oxygen incorporated at one Si lattice site 4.4 Å beneath the Si-terminated (112) surface of WSi2 (tetragonal), O relaxes off the site by rev-vdW-DF2 -> shortest O–W distance 2.21 Å